DFT results

We ran DFT-r2SCAN on a freestanding 0.61-nm-thick (110)-oriented thin film of NiAl (nickel monoaluminide) [Pm-3m] (3 atomic planes, ordered array of 8.6 N adatoms per nm² on the upper surface, at 300 K, current flow in the [001] direction) (remark: not checked against measurements; the adsorbed layer is unstable against desorbing as molecules) and found that its ballistic conductance per width (Fermi level shifted by -0.2 eV) is 5.02 G₀/nm, its ballistic conductance per width (Fermi level shifted by -0.1 eV) is 4.65 G₀/nm, its ballistic conductance per width (Fermi level shifted by +0.1 eV) is 6.45 G₀/nm and its ballistic conductance per width (Fermi level shifted by +0.2 eV) is 6.29 G₀/nm.

We ran PBEsol on rescaled r2SCAN geometries on a freestanding 3.13-nm-thick (100)-oriented thin film of RhAl (rhodium aluminide) [Pm-3m] (21 atomic layers thick, Al-terminated top and bottom, current in the [010] direction at 300 K) (remark: not checked against measurements) and found that its ballistic conductance per width is 22.7 G₀/nm, its ballistic conductance per cross-sectional area is 0.563 ×10¹⁵ S/m², its ratio to the bulk's ballistic conductance per area is 1.17, its ratio to the bulk's conductivity (at the same constant relaxation time) is 0.877 and its share of the ballistic conductance in the better-conducting spin channel is 50 %.

We ran RPBE on rescaled r2SCAN geometries on a freestanding 0.41-nm-thick (11-20)-oriented thin film of Ru (ruthenium) [P6_3/mmc] (thickness 3 ML, temperature 300 K, current direction [0001]) (remark: not checked against measurements; functionals differ widely on its moments) and found that its ballistic conductance per width is 6.14 G₀/nm, its ballistic conductance per cross-sectional area is 1.16 ×10¹⁵ S/m², its ratio to the bulk's ballistic conductance per area is 0.703 and its ratio to the bulk's conductivity (at the same constant relaxation time) is 0.409.

We ran DFT-r2SCAN on a freestanding 1.67-nm-thick (001)-oriented thin film of NiSi (nickel monosilicide) [Pnma] (24 atomic planes, Si termination top and bottom, bulk-truncated d12(Si–Ni) = 0.59 Å, 300 K, I ∥ [010]) (remark: not checked against measurements; a slightly lower magnetic state may exist) and found that its ballistic conductance per width is 11.3 G₀/nm, its ballistic conductance per cross-sectional area is 0.524 ×10¹⁵ S/m², its ratio to the bulk's ballistic conductance per area is 0.925 and its ratio to the bulk's conductivity (at the same constant relaxation time) is 0.773.

We ran DFT-PBEsol on a free-standing 1.2 nm thick (110) film of CoAl [Pm-3m] (6 atomic layers, with 8.9 O atoms/nm² adsorbed in an ordered layer on the top face, 300 K, current along [001]) (remark: not checked against measurements) and found that its ballistic conductance per width (Fermi level shifted by -0.2 eV) is 11.1 G₀/nm, its ballistic conductance per width (Fermi level shifted by -0.1 eV) is 11.1 G₀/nm, its ballistic conductance per width (Fermi level shifted by +0.1 eV) is 10.3 G₀/nm and its ballistic conductance per width (Fermi level shifted by +0.2 eV) is 9.64 G₀/nm.

We ran RPBE on rescaled r2SCAN geometries on a free-standing 0.44 nm thick (110) film of Ag [Fm-3m] (3 atomic layers, 300 K, current along [1-10]) (remark: not checked against measurements) and found that its ballistic conductance per width is 5.38 G₀/nm, its ballistic conductance per cross-sectional area is 0.934 ×10¹⁵ S/m², its ratio to the bulk's ballistic conductance per area is 1.08 and its ratio to the bulk's conductivity (at the same constant relaxation time) is 1.02.

We ran RPBE on rescaled r2SCAN geometries on a free-standing 0.46 nm thick (111) film of Mo3Al [Pm-3n] (7 atomic layers, both faces Al-terminated, 300 K, current along [10-1]) (remark: not checked against measurements) and found that its ballistic conductance per width (Fermi level shifted by -0.2 eV) is 1.15 G₀/nm, its ballistic conductance per width (Fermi level shifted by -0.1 eV) is 1.89 G₀/nm, its ballistic conductance per width (Fermi level shifted by +0.1 eV) is 2.37 G₀/nm and its ballistic conductance per width (Fermi level shifted by +0.2 eV) is 2.45 G₀/nm.

We ran RPBE on rescaled r2SCAN geometries on a freestanding 0.45-nm-thick (100)-oriented thin film of NiSi2 (nickel disilicide) [Fm-3m] (3 atomic layers thick, Si-terminated top and bottom, current in the [001] direction at 300 K) (remark: not checked against measurements) and found that its ballistic conductance per width (Fermi level shifted by -0.2 eV) is 8.42 G₀/nm, its ballistic conductance per width (Fermi level shifted by -0.1 eV) is 8.67 G₀/nm, its ballistic conductance per width (Fermi level shifted by +0.1 eV) is 8.52 G₀/nm and its ballistic conductance per width (Fermi level shifted by +0.2 eV) is 8.33 G₀/nm.

We ran PBEsol on rescaled r2SCAN geometries on a freestanding 0.44-nm-thick (101)-oriented thin film of Al3Ti (titanium trialuminide) [I4/mmm] (D022 structure, 5 atomic layers, both faces Al-terminated and cut 0.87 Å above the next Al layer, 300 K, current along [1-1-1]) (remark: not checked against measurements; functionals differ widely on its moments) and found that its ballistic conductance per width is 3.23 G₀/nm, its ballistic conductance per cross-sectional area is 0.575 ×10¹⁵ S/m², its ratio to the bulk's ballistic conductance per area is 1.12 and its ratio to the bulk's conductivity (at the same constant relaxation time) is 0.960.

When a freestanding 0.76-nm-thick (111)-oriented thin film of CoSi (cobalt monosilicide) [P2_13] ([1-21] transport at 300 K, 12 atomic planes, top and bottom surfaces differ, upper one terminated by Co and cut 0.71 Å above the nearest underlying Si plane) is calculated with DFT-r2SCAN (remark: not checked against measurements; magnetic here, unlike the bulk, perhaps spuriously; functionals differ widely on its moments), the ballistic conductance per width (Fermi level shifted by -0.2 eV) is 3.07 G₀/nm, the ballistic conductance per width (Fermi level shifted by -0.1 eV) is 2.50 G₀/nm, the ballistic conductance per width (Fermi level shifted by +0.1 eV) is 1.54 G₀/nm and the ballistic conductance per width (Fermi level shifted by +0.2 eV) is 1.88 G₀/nm.

We ran PBEsol + non-self-consistent spin-orbit coupling on rescaled r2SCAN geometries on a freestanding 0.46-nm-thick (111)-oriented thin film of W (tungsten) [Im-3m] (thickness 5 ML, temperature 300 K, current direction [1-21]) (remark: not checked against measurements; very sensitive to the Fermi level) and found that its ballistic conductance per width is 1.32 G₀/nm, its ballistic conductance per cross-sectional area is 0.225 ×10¹⁵ S/m², its ratio to the bulk's ballistic conductance per area is 0.263 and its ratio to the bulk's conductivity (at the same constant relaxation time) is 0.0704.

When a freestanding 0.63-nm-thick (001)-oriented thin film of IrSi (iridium monosilicide) [Pnma] (8 atomic planes, Si termination top and bottom, bulk-truncated d12(Si–Ir) = 0.89 Å, 300 K, I ∥ [100]) is calculated with RPBE on rescaled r2SCAN geometries (remark: not checked against measurements), the ballistic conductance per width is 1.77 G₀/nm, the ballistic conductance per cross-sectional area is 0.216 ×10¹⁵ S/m², the ratio to the bulk's ballistic conductance per area is 1.09 and the ratio to the bulk's conductivity (at the same constant relaxation time) is 1.50.

We ran RPBE on rescaled r2SCAN geometries on a free-standing 0.68 nm thick (110) film of MoSi2 [I4/mmm] (3 atomic layers, 300 K, current along [1-10]) (remark: not checked against measurements) and found that its ballistic conductance per width is 5.57 G₀/nm, its ballistic conductance per cross-sectional area is 0.630 ×10¹⁵ S/m², its ratio to the bulk's ballistic conductance per area is 5.44 and its ratio to the bulk's conductivity (at the same constant relaxation time) is 4.13.

We ran DFT-r2SCAN on a freestanding 1.83-nm-thick (001)-oriented thin film of TiAl (titanium aluminide) [P4/mmm] (indices of the four-atom cell, 9 atomic layers, both faces Al-terminated, 300 K, current along [1-10]) (remark: not checked against measurements) and found that its ballistic conductance per width (Fermi level shifted by -0.2 eV) is 17.2 G₀/nm, its ballistic conductance per width (Fermi level shifted by -0.1 eV) is 16.5 G₀/nm, its ballistic conductance per width (Fermi level shifted by +0.1 eV) is 14.4 G₀/nm and its ballistic conductance per width (Fermi level shifted by +0.2 eV) is 12.3 G₀/nm.

We ran PBEsol + non-self-consistent spin-orbit coupling on rescaled r2SCAN geometries on a freestanding 0.73-nm-thick (110)-oriented thin film of Au (gold) [Fm-3m] (thickness 5 ML, temperature 300 K, current direction [1-10]) (remark: not checked against measurements) and found that its ballistic conductance per width (Fermi level shifted by -0.2 eV) is 8.97 G₀/nm, its ballistic conductance per width (Fermi level shifted by -0.1 eV) is 9.16 G₀/nm, its ballistic conductance per width (Fermi level shifted by +0.1 eV) is 9.34 G₀/nm and its ballistic conductance per width (Fermi level shifted by +0.2 eV) is 8.85 G₀/nm.

When a freestanding 0.23-nm-thick (111)-oriented thin film of Al (aluminum) [Fm-3m] (1 monolayer, 300 K, transport along [10-1]) is calculated with RPBE on rescaled r2SCAN geometries (remark: not checked against measurements), the ballistic conductance per width is 6.34 G₀/nm, the ballistic conductance per cross-sectional area is 2.09 ×10¹⁵ S/m², the ratio to the bulk's ballistic conductance per area is 1.45 and the ratio to the bulk's conductivity (at the same constant relaxation time) is 1.31.

We ran RPBE on rescaled r2SCAN geometries on a freestanding 0.59-nm-thick (001)-oriented thin film of NbAs (niobium arsenide) [I4_1md] (4-atomic-layer asymmetric slab, ordered N adsorption on the Nb-terminated top side at 8.3 × 10¹⁴ atoms/cm², 300 K, conduction along the low-conductance in-plane <100> axis) (remark: not checked against measurements) and found that its ballistic conductance per width (Fermi level shifted by -0.2 eV) is 5.12 G₀/nm, its ballistic conductance per width (Fermi level shifted by -0.1 eV) is 5.88 G₀/nm, its ballistic conductance per width (Fermi level shifted by +0.1 eV) is 3.85 G₀/nm and its ballistic conductance per width (Fermi level shifted by +0.2 eV) is 3.19 G₀/nm.

We ran PBEsol + non-self-consistent spin-orbit coupling on rescaled r2SCAN geometries on a freestanding 2.38-nm-thick (0001)-oriented thin film of Os (osmium) [P6_3/mmc] (thickness 11 ML, temperature 300 K, current direction [1-100]) (remark: not checked against measurements) and found that its ballistic conductance per width (Fermi level shifted by -0.2 eV) is 36.5 G₀/nm, its ballistic conductance per width (Fermi level shifted by -0.1 eV) is 37.1 G₀/nm, its ballistic conductance per width (Fermi level shifted by +0.1 eV) is 36.8 G₀/nm and its ballistic conductance per width (Fermi level shifted by +0.2 eV) is 37.4 G₀/nm.

When a freestanding 1.84-nm-thick (111)-oriented thin film of CoSi2 (cobalt disilicide) [Fm-3m] (18 atomic planes, Si termination top and bottom, bulk-truncated d12(Si–Co) = 0.77 Å, 300 K, I ∥ [10-1]) is calculated with RPBE on rescaled r2SCAN geometries (remark: not checked against measurements), the ballistic conductance per width is 19.2 G₀/nm, the ballistic conductance per cross-sectional area is 0.796 ×10¹⁵ S/m², the ratio to the bulk's ballistic conductance per area is 1.02 and the ratio to the bulk's conductivity (at the same constant relaxation time) is 0.759.

When a freestanding 1.75-nm-thick (11-20)-oriented thin film of WC (tungsten carbide) [P-6m2] (thickness 12 ML, temperature 300 K, current direction [1-100]) is calculated with PBEsol on rescaled r2SCAN geometries (remark: not checked against measurements; functionals differ widely on its moments), the ballistic conductance per width (Fermi level shifted by -0.2 eV) is 6.71 G₀/nm, the ballistic conductance per width (Fermi level shifted by -0.1 eV) is 6.52 G₀/nm, the ballistic conductance per width (Fermi level shifted by +0.1 eV) is 7.12 G₀/nm and the ballistic conductance per width (Fermi level shifted by +0.2 eV) is 6.69 G₀/nm.

We ran DFT-r2SCAN on a free-standing 0.21 nm thick (110) film of RuAl [Pm-3m] (1 atomic layer, 300 K, current along [001]) (remark: not checked against measurements; magnetic here, unlike the bulk, perhaps spuriously) and found that its ballistic conductance per width is 3.35 G₀/nm, its ballistic conductance per cross-sectional area is 1.23 ×10¹⁵ S/m², its ratio to the bulk's ballistic conductance per area is 0.971, its ratio to the bulk's conductivity (at the same constant relaxation time) is 0.838 and its share of the ballistic conductance in the majority spin channel is 34 %.

We ran DFT-r2SCAN on a free-standing 0.45 nm thick (112) film of TaAs [I41md] (4 atomic layers, unlike faces with the top one Ta-terminated, 300 K, current along [11-1]) (remark: not checked against measurements; gapped, so only thermal carriers conduct and the value is very unsure) and found that its ballistic conductance per width is 0.0422 G₀/nm, its ballistic conductance per cross-sectional area is 0.0073 ×10¹⁵ S/m², its ratio to the bulk's ballistic conductance per area is 0.296 and its ratio to the bulk's conductivity (at the same constant relaxation time) is 0.165.

When a freestanding 0.76-nm-thick (100)-oriented thin film of Rh (rhodium metal) [Fm-3m] (4 atomic planes, ordered array of 6.9 H adatoms per nm² on the upper surface, at 300 K, current flow in the [001] direction) is calculated with RPBE on rescaled r2SCAN geometries (remark: not checked against measurements; functionals differ widely on its moments), the ballistic conductance per width (Fermi level shifted by -0.2 eV) is 17.6 G₀/nm, the ballistic conductance per width (Fermi level shifted by -0.1 eV) is 19.8 G₀/nm, the ballistic conductance per width (Fermi level shifted by +0.1 eV) is 14.9 G₀/nm and the ballistic conductance per width (Fermi level shifted by +0.2 eV) is 12.6 G₀/nm.

We ran PBEsol on rescaled r2SCAN geometries on a freestanding 0.57-nm-thick (001)-oriented thin film of TaP (tantalum phosphide) [I4_1md] (at 300 K, transport along the less conducting in-plane <100> axis, 4 atomic planes, top and bottom surfaces differ, upper one terminated by Ta) (remark: not checked against measurements; functionals differ widely on its moments) and found that its ballistic conductance per width (Fermi level shifted by -0.2 eV) is 5.34 G₀/nm, its ballistic conductance per width (Fermi level shifted by -0.1 eV) is 5.25 G₀/nm, its ballistic conductance per width (Fermi level shifted by +0.1 eV) is 4.29 G₀/nm and its ballistic conductance per width (Fermi level shifted by +0.2 eV) is 3.68 G₀/nm.

We ran DFT-r2SCAN on a freestanding 3.04-nm-thick (100)-oriented thin film of Cu (copper) [Fm-3m] (thickness 17 ML, temperature 300 K, current direction [001]) (remark: not checked against measurements) and found that its ballistic conductance per width (Fermi level shifted by -0.2 eV) is 40.4 G₀/nm, its ballistic conductance per width (Fermi level shifted by -0.1 eV) is 41.1 G₀/nm, its ballistic conductance per width (Fermi level shifted by +0.1 eV) is 42.8 G₀/nm and its ballistic conductance per width (Fermi level shifted by +0.2 eV) is 43.0 G₀/nm.

We ran PBEsol on rescaled r2SCAN geometries on a freestanding 1.02-nm-thick (100)-oriented thin film of Al3Sc (scandium trialuminide) [Pm-3m] (5-atomic-layer slab, Al termination on both surfaces, ordered F overlayer adsorbed on the upper one at a coverage of 6 atoms/nm², 300 K, current ∥ [011]) (remark: not checked against measurements) and found that its ballistic conductance per width is 5.06 G₀/nm, its ballistic conductance per cross-sectional area is 0.385 ×10¹⁵ S/m², its ratio to the bulk's ballistic conductance per area is 0.669, its ratio to the bulk's conductivity (at the same constant relaxation time) is 0.489 and its ratio to the clean film's ballistic conductance (along the same crystal direction) is 0.743.

We ran RPBE on rescaled r2SCAN geometries on a freestanding 1.76-nm-thick (11-20)-oriented thin film of TaN (tantalum nitride) [P-6m2] (thickness 12 ML, temperature 300 K, current direction [1-100]) (remark: not checked against measurements) and found that its ballistic conductance per width (Fermi level shifted by -0.2 eV) is 4.37 G₀/nm, its ballistic conductance per width (Fermi level shifted by -0.1 eV) is 3.09 G₀/nm, its ballistic conductance per width (Fermi level shifted by +0.1 eV) is 2.06 G₀/nm and its ballistic conductance per width (Fermi level shifted by +0.2 eV) is 3.08 G₀/nm.

When a freestanding 0.43-nm-thick (10-10)-oriented thin film of Co (cobalt) [P6_3/mmc] (4-atomic-layer slab, Co termination on both sides, each cut 0.71 Å above the adjacent layer, 300 K, current ∥ [1-210]) is calculated with DFT-PBEsol (remark: not checked against measurements), the ballistic conductance per width is 8.26 G₀/nm, the ballistic conductance per cross-sectional area is 1.51 ×10¹⁵ S/m², the ratio to the bulk's ballistic conductance per area is 1.35, the ratio to the bulk's conductivity (at the same constant relaxation time) is 1.34 and the share of the ballistic conductance in the majority spin channel is 39 %.

We ran RPBE on rescaled r2SCAN geometries on a freestanding 0.37-nm-thick (10-10)-oriented thin film of NbSi2 (niobium disilicide) [P6_222] (5 atomic planes, both surfaces truncated at the Si plane 0.66 Å above the next Si plane, current in the [1-210] direction at 300 K) (remark: not checked against measurements; very sensitive to the Fermi level) and found that its ballistic conductance per width is 3.34 G₀/nm, its ballistic conductance per cross-sectional area is 0.694 ×10¹⁵ S/m², its ratio to the bulk's ballistic conductance per area is 1.96 and its ratio to the bulk's conductivity (at the same constant relaxation time) is 2.23.

We ran RPBE on rescaled r2SCAN geometries on a freestanding 1.75-nm-thick (0001)-oriented thin film of MoP (molybdenum phosphide) [P-6m2] (11-atomic-layer slab, Mo termination on both surfaces, ordered F overlayer adsorbed on the upper one at a coverage of 5.5 atoms/nm², 300 K, current ∥ [11-20]) (remark: not checked against measurements) and found that its ballistic conductance per width is 12.5 G₀/nm, its ballistic conductance per cross-sectional area is 0.552 ×10¹⁵ S/m², its ratio to the bulk's ballistic conductance per area is 0.914, its ratio to the bulk's conductivity (at the same constant relaxation time) is 0.531 and its ratio to the clean film's ballistic conductance (along the same crystal direction) is 0.926.

When a free-standing 0.21 nm thick (110) film of IrAl [Pm-3m] (1 atomic layer, 300 K, current along [001]) is calculated with RPBE on rescaled r2SCAN geometries (remark: not checked against measurements), the ballistic conductance per width is 4.11 G₀/nm, the ballistic conductance per cross-sectional area is 1.48 ×10¹⁵ S/m², the ratio to the bulk's ballistic conductance per area is 4.30, the ratio to the bulk's conductivity (at the same constant relaxation time) is 2.74 and the share of the ballistic conductance in the majority spin channel is 24 %.

We ran PBEsol on rescaled r2SCAN geometries on a freestanding 0.84-nm-thick (100)-oriented thin film of PtSi (platinum silicide) [Pnma] (12 atomic planes, Si termination top and bottom, bulk-truncated d12(Si–Pt) = 0.96 Å, 300 K, I ∥ [001]) (remark: not checked against measurements) and found that its ballistic conductance per width (Fermi level shifted by -0.2 eV) is 3.84 G₀/nm, its ballistic conductance per width (Fermi level shifted by -0.1 eV) is 3.92 G₀/nm, its ballistic conductance per width (Fermi level shifted by +0.1 eV) is 3.85 G₀/nm and its ballistic conductance per width (Fermi level shifted by +0.2 eV) is 4.69 G₀/nm.